compound; space group; system; functional; remark; result
ordered Mg0.5Hg0.5SiP2; No. 82; point defect As_Si, site 2d at 0 0.5 0.75; DFT-HSE06; -; "(0/+) thermodynamic transition level above the valence band edge 1.72 eV; (0/+) thermodynamic transition level below the conduction band edge 0.48 eV; (-/0) thermodynamic transition level above the valence band edge 1.90 eV; (-/0) thermodynamic transition level below the conduction band edge 0.30 eV"
SrCuTeF; No. 129; point defect Tb_Sr; DD-RSH-CAM; 4f levels left out; "(0/+) thermodynamic transition level above the valence band edge 2.49 eV; (0/+) thermodynamic transition level below the conduction band edge 0.75 eV; (-/0) thermodynamic transition level above the valence band edge 2.55 eV; (-/0) thermodynamic transition level below the conduction band edge 0.69 eV"
K8At5Br3; R-3m; interstitial Br; DFT-HSE06; -; "(0/+) thermodynamic transition level above the valence band edge 1.58 eV; (0/+) thermodynamic transition level below the conduction band edge 2.44 eV; (-/0) thermodynamic transition level above the valence band edge 2.00 eV; (-/0) thermodynamic transition level below the conduction band edge 2.02 eV"
zinc-blende gallium antimonide; No. 216; point defect Sn_Ga; r²SCAN+rVV10 with HSE06 band edges; further charges may be stable; "(0/+) thermodynamic transition level above the valence band edge 0.87 eV; (0/+) thermodynamic transition level below the conduction band edge 0.00 eV"
BaAs2O6; No. 15; point defect F_O, site 8f at 0.18 0.38 0.04; r²SCAN with HSE06 band edges; -; "(-/+) thermodynamic transition level above the valence band edge 3.10 eV; (-/+) thermodynamic transition level below the conduction band edge 1.90 eV"
CaMgGe (calcium magnesium germanide); No. 62; point defect B_Ge; r²SCAN with HSE06 band edges; -; "(-/0) thermodynamic transition level above the valence band edge 0.01 eV; (-/0) thermodynamic transition level below the conduction band edge 0.28 eV"
cubic yttria; -; Hf_Y–Si_Y; DFT-r2SCAN; -; "(2+/3+) thermodynamic transition level above the valence band edge -0.15 eV; (0/2+) thermodynamic transition level above the valence band edge 3.61 eV; (-/0) thermodynamic transition level above the valence band edge 4.27 eV; (2-/-) thermodynamic transition level above the valence band edge 4.73 eV"
InGaZnO4 (IGZO); No. 10; Va_Zn–Va_Zn, an ordered alloy; DFT-HSE06; "v_Zn–v_Zn(-4) may not be converged; v_Zn–v_Zn can rearrange into a lower defect"; "(4-/3-) thermodynamic transition level above the valence band edge 2.24 eV; (4-/3-) thermodynamic transition level below the conduction band edge 0.74 eV"